Calculated properties

Crystal  Space group  Case  Theory  Lowest ω$_{opt}$(Γ) (< 0 if imaginary) [cm-1]
Sr$_{3}$PdAs$_{4}$  Immm, orthorhombic  +1.2% isotropic strain within the (001) plane  DFT (r2SCAN)  49.16
PbSi$_{4}$C  Imm2, orthorhombic  uniaxial strain ∥ [010]: -2.4%  DFT (r2SCAN)  72.93